| compound | symmetry | case | theory | remark | result |
|---|---|---|---|---|---|
| A-La2O3 | - | Ge–Ge defect pair (GeLa–GeLa), charge -1, spin 1/2, about C1 symmetry, nucleus: Ge with 3 O at 1.78 to 1.82 Å, part of the defect and with the most spin | HSE | this charge is never the stable one; the isotropic part lacks core polarization | ⁷³Ge principal hyperfine coupling constant of smallest magnitude -490 MHz; germanium-73 hyperfine tensor eigenvalue with the middle absolute value -490 MHz; largest-magnitude principal value of the ⁷³Ge hyperfine tensor -549 MHz |
| Pd | Fm-3m | one bromine atom captured by a single vacancy, Br coordination: 12 Pd, incl. E_f(vacancy), Br source: Br2 gas | RPBE on rescaled r²SCAN geometries | not checked against measurements; run without spin, though r2SCAN would give the crystal moments | E_sol (no ZPE) 1.44 eV; solution energy including r2SCAN zero-point energy 1.44 eV |
| Hf–O bond cleavage by F⁻ in the hafnium silicate cluster model HfF3-OSi(OH)3 in aqueous solution | - | 3 added explicit waters, c(etchant) = 1 mol/L, via initial addition of the new group to the metal | PBE0-D3(BJ)/SMD//B3LYP-D4 | this method missed its lab check; includes the metal's uptake of water; the metal may hold too few waters; forms with a further bridge, which can be much lower, were left out | ΔG(separated reactants → Hf-O cleavage TS3) at 25 °C -50.9 kJ/mol |
| CH3N(CH3)CH2CH2NCH2 adspecies on the Al termination of Ni2Al3(10-11) | - | - | optB88-vdW//rev-vdW-DF2 | the same calculation in rev-vdW-DF2 missed its lab check | surface binding energy of the adsorbate, E_b (negative if bound) -3.25 eV; formation energy w.r.t. CH4(g) + NH3(g) + H2(g) 2.87 eV |
| initially clean Cu(111) surface with N at a coverage of 6.1 × 10¹⁴ cm⁻² | - | recoil ejection of CuN from the surface, kick along the outward normal to the group CuN as a whole with ligands that it shared with its neighbours, which has 5 Cu-Cu, 1 Cu-N and 3 N-Cu bonds to the surface and whose Cu is outermost, 0.66 nm² cell at 0 K, one trajectory after a recoil of 8.445 eV, the departing fragment being the kicked atoms with any ligands that hung on them, less any that have broken away | r²SCAN molecular dynamics | - | surface-normal kinetic energy of the escaping fragment at 12.96 fs 7.13 eV; surface-normal kinetic energy of the escaping fragment at 25.81 fs 4.82 eV; surface-normal kinetic energy of the escaping fragment at 40.36 fs 2.75 eV; surface-normal kinetic energy of the escaping fragment at 65.44 fs 1.23 eV; surface-normal kinetic energy of the escaping fragment at 96.31 fs 0.81 eV; surface-normal kinetic energy of the escaping fragment at 135.61 fs 0.59 eV |
| gas-phase dissociation InCl(NMe2)⁺ (in loosely held pieces) → InCl + NMe2⁺ (rearranged) | - | - | ωB97M-V//ωB97X-D3(BJ) | not checked against measurements | dissociation energy at 0 K 0.94 eV |
| beta-Si3N4 | - | B–C defect pair (BSi–CSi), spin magnetic moments of 0 and 1 μB in charge states -1 and -2, respectively | r²SCAN + one-dimensional multiphonon theory with HSE06 coupling | the pair isn't bound at some charges; from an extrapolated curve; such values missed their lab check badly, and real capture can be far faster | direct NMP electron capture cross section, 300 K, charge state -1 1e-19 cm² |
| hydroxylated anatase TiO2(001) slab with 4.7 terminally bound OH per nm² of surface | - | surface Ti atom (bonded to 6 O; 1.5 Å below the adsorbate-free surface's top heavy atom) beside intact adsorbed EtCOOH, surface coverage 0.78 nm⁻² | PBEsol ΔSCF on r²SCAN+rVV10 geometries | the real surface's full reconstruction is left out; its calibration, in a metal, may not carry over; less sure for a transition metal in a compound | binding energy E_b of the titanium 2p3/2 level with respect to the vacuum level of the surface without adsorbates (calibrated to one measured line) 462.65 eV |
| nitrided SiO2 layer on (001)-oriented Si | - | Si atom (bonded to 1 O at 1.64 Å and 3 Si at 2.35 to 2.41 Å; bonded to the added O; 1.3 Å into the Si from the interface) at a Si dangling bond (backed by three Si) with added OH (charge 0; 0.1 Å into the Si from the interface) in a stack | r²SCAN ΔSCF on HSE06 geometries | atoms' shifts narrowly missed their lab check; one small model of the interface; the frozen core made Si's shifts 12% too large in test molecules | Si 2p binding energy minus its mean over interior atoms of the silicon without the defect 0.79 eV |
| reaction Ir(C2H4)2(Cp)* → Ir(C2H4)2* + (Cp)* on Si-terminated IrSi(011) (axes b < a < c) | - | - | harmonic transition-state theory on r²SCAN+rVV10//rev-vdW-DF2 | the same calculation in rev-vdW-DF2 missed its lab check on barriers; the barrier may be far too high, as the path may not begin at the reactant's lowest pose; DFT didn't follow the whole path | log10 k_f(200 °C) in s⁻¹ 2.6; log10 k_f(300 °C) in s⁻¹ 4.6; log10 k_f(400 °C) in s⁻¹ 6.0; common logarithm of the rate constant of the back reaction in s⁻¹ per site, at 300 °C and unit coverages -9.5; log10 γ at 300 °C, γ = reaction probability per gas-surface collision 0.0 |
| the transition state in the aqueous oxidation of the Si-H bond of Si(CH3)3-H (a cluster model of hydrogen-rich SiC or SiCO) by peracetic acid | - | 3 further explicit waters, etchant at 1 mol/L, one-step oxidation; at this point: Si-O forms, H-O forms, Si-H breaks, O-O breaks and 2 H transfers | B3LYP-D4/C-PCM | - | distance between the central Si and the leaving H 1.578 Å; magnitude of the imaginary frequency ν‡ 736 cm-1; length of the partially formed Si-O bond 2.983 Å; angle between the forming bond and the leaving-group bond 8 ° |
| amorphous Ga-Zn-O with Ga:Zn = 1:1 | - | Zn atom (bonded to 5 O; to 4 O without the defect; 2.44 Å from the defect) at interstitial H (charge +1; as a hydroxyl; nearest metals Ga at 2.4 Å, Zn at 2.4 Å, Ga at 3.0 Å, Zn at 3.1 Å and Zn at 3.5 Å) | LAK on r²SCAN geometries | such values missed their lab check; a learned potential made the glass | C_Q(⁶⁷Zn) -11.2 MHz |
| amorphous Ga-Zn-O with Ga:Zn = 1:2 | - | Ga atom (bonded to 4 O; 2.75 Å from the defect) at an O vacancy with one H 3.9 Å away (charge -1; as H on metal; the missing O was bonded to 4 Zn; the metals nearest to the vacant site are Zn at 1.6 Å, Zn at 1.8 Å, Zn at 1.9 Å, Zn at 2.1 Å and Zn at 2.9 Å) | HSE06 on r²SCAN geometries | such values missed their lab check; a learned potential made the glass; it may ionize in a larger cell; metals trap two of the electrons, and in HSE06 such forms are almost never as stable as charge +1 | ⁷¹Ga quadrupole coupling C_Q (eQV_zz/h) 11.4 MHz |
| Al2Sc | Fd-3m | free-standing 0.36 nm thick (110) film, 3 atomic layers, both faces Al-terminated, 300 K, current along [001] | r²SCAN | not checked against measurements; magnetic here, unlike the bulk, perhaps spuriously | ballistic conductance divided by width (G_b/W) 2.42 G₀/nm; ballistic conductance per unit cross-sectional area 0.527 ×10¹⁵ S/m²; ballistic G/A as a fraction of the bulk value 0.987; (σ/τ)/(σ/τ)_bulk at equal constant τ 1.03; ratio of majority-spin to total ballistic conductance 58 % |
| MoN | Pnma | Y migration by the vacancy mechanism, on Mo's site, paired with a vacancy of Mo, axes b < c < a | optB86b-vdW on r²SCAN geometries | not checked against measurements; the perfect host can distort, which makes this less sure; a structure wasn't relaxed in its final electronic state | E_b(solute–vacancy), with E_b > 0 for attraction 0.74 eV |
| amorphous In-Ga-O with In:Ga = 1:2 | - | Ga atom (bonded to 5 O; 3.12 Å from the defect) at interstitial H (charge -1; as a hydroxyl; nearest metals Ga at 2.5 Å, In at 2.7 Å, Ga at 3.1 Å, In at 3.2 Å and Ga at 3.2 Å) | r²SCAN | such values missed their lab check; a learned potential made the glass; the structure isn't a minimum in HSE06; metals trap two of the electrons, and in HSE06 such forms are almost never as stable as charge +1; includes a lasting rearrangement of the glass | ⁷¹Ga quadrupole coupling C_Q (eQV_zz/h) 14.0 MHz; quadrupolar asymmetry 0.13 |
| Al(N(CH3)2)2* + ZrI4* → Al(N(CH3)2)2I* + ZrI3* on Al-terminated D0_23 ZrAl3(110) | - | - | harmonic transition-state theory on RPBE//rev-vdW-DF2 | - | log10 of the forward rate constant in s⁻¹ at 200 °C, per site at unit coverages 6.0; log10 of the forward rate constant in s⁻¹ at 300 °C, per site at unit coverages 7.1; log10 of the forward rate constant in s⁻¹ at 400 °C, per site at unit coverages 7.9; common logarithm of the rate constant of the back reaction in s⁻¹ per site, at 300 °C and unit coverages 9.2 |
| polar Pca2₁ Hf0.25Zr0.75O2 containing Ga on 6.25% of cation sites together with compensating O-site vacancies on 1.56% of O sites | - | no applied stress, random alloy modelled by one Zr23Hf7Ga2O63 SQS, single-domain, axis convention: 1 the longest axis, 3 parallel to P on the fluorite-referenced branch | r²SCAN+rVV10 | not checked against measurements | C44 73 GPa; C55 63 GPa; C66 102 GPa |
| α-quartz GeO2 | P3_121 | Al dopant on a Ge site (AlGe), charge +1, spin 1, about C2 symmetry, nucleus: Al with 4 O at 1.68 to 1.84 Å, part of the defect, 1.84 Å from the atom with the most spin | HSE | - | ²⁷Al C_Q -18.7 MHz; η_EFG 0.37; spin density integrated over the atom's Voronoi cell -0.017 electrons; net s-electron spin within the atom's projector augmented-wave sphere -0.006 electrons; integrated p spin density inside the atomic PAW sphere -0.013 electrons; N_d↑ − N_d↓ in the atom's PAW sphere -0.003 electrons |
| the reaction AlClF2* → AlClF* + F* on Al/Ru-terminated RuAl(110) | - | - | r²SCAN+rVV10//rev-vdW-DF2 | the same calculation in rev-vdW-DF2 missed its lab check; the slab's lower magnetic state isn't used; the top lies below the separated reactants or products | E_TS − E_IS, with the adsorbed reactant as initial state 0.49 eV; transition-state energy referenced to the vapor-phase reactant -1.78 eV |
| amorphous In-Ga-Zn oxide (In:Ga:Zn = 2:1:3) | - | Ga atom (bonded to 5 O; 2.90 Å from the defect) at interstitial H (charge -1; as a hydroxyl; nearest metals Zn at 2.3 Å, In at 2.5 Å, Zn at 2.6 Å, In at 2.8 Å and In at 2.8 Å) | LAK on r²SCAN geometries | such values missed their lab check; a learned potential made the glass; it may ionize in a larger cell; metals trap two of the electrons, and in HSE06 such forms are almost never as stable as charge +1 | ⁷¹Ga quadrupole coupling C_Q (eQV_zz/h) 17.2 MHz |
| a Ga vacancy near the interface of HfO2 on GaN(0001) | - | 4.2 Å into the GaN from interface 2, the N face, (000-1), of GaN against HfO2, at a site bonded to 4 N, Fermi level at the VBM of GaN, against α-Ga | HISS | one site in one model; a hybrid's energy for a metal is a doubtful reference; not checked against measurements | E_form(q = 0) 8.08 eV; E_form(q = -1) 9.68 eV; E_form(q = -2) 11.75 eV; E_form(q = -3) 14.25 eV |
| amorphous 5:1:6 indium-gallium-zinc oxide | - | O atom (bonded to 2 In and 2 Zn; 3.36 Å from the defect) at an O vacancy (charge 0; the missing O was bonded to 4 Zn; nearest metals Zn at 1.5 Å, Zn at 1.6 Å, Zn at 1.7 Å, Zn at 2.9 Å and Zn at 3.2 Å) | r²SCAN | not checked against measurements; a learned potential made the glass; with the core hole its sign may differ | initial-state O 1s core-level shift (CLS) from the mean O binding energy in the defect-free film -0.14 eV; O 1s binding energy shift in the initial-state approximation, relative to the same atom without the defect 0.03 eV |
| amorphous Ga2O3 | - | O vacancy (charge +1; the missing O was bonded to 3 Ga; nearest metals Ga at 1.8 Å, Ga at 2.1 Å, Ga at 3.0 Å, Ga at 3.2 Å and Ga at 3.3 Å) | HSE | not checked against measurements; a learned potential made the glass | ΔE vs. the mean of the q+1 and q−1 charge states (state q never stable if ΔE > 0) 1.40 eV |